| crystal | symmetry | theory | shear modulus (Hill average) [GPa] | Young's modulus (Hill average) [GPa] | elastic constant C11 [GPa] | elastic constant C12 [GPa] | elastic constant C13 [GPa] | elastic constant C33 [GPa] |
|---|---|---|---|---|---|---|---|---|
| In2B2P3As | P-4m2 | PET-OMAD-S (machine-learned potential) | 24.53 | 67.83 | 122.7 | 68.89 | 86.79 | 150.6 |
| GaB2P3 | P3m1 | PBEsol | 87.50 | 212.4 | 231.3 | 52.88 | 60.61 | 314.9 |